A gain peak (mostly the O-H stretch of hydrogen-bonded OH bonded to Si) in the infrared difference spectrum (after less before, reacting groups only, field normal to the surface, 20 cm-1 line width) of the step O-HfCl3* + iPrOH → O-HfCl2(OiPr)* + HCl (earlier: HfCl4 binds at O-H and loses Cl as HCl) on (101)-oriented alpha-cristobalite SiO2 with 4.9 Q3 Si-OH surface sites per nm² (1.6 nm² cell) was studied in r2SCAN+rVV10 (remark: not checked against measurements; the product may have lower forms), where its IR intensity gain per cell, expressed as a single line of equal peak height equals 130 km/mol.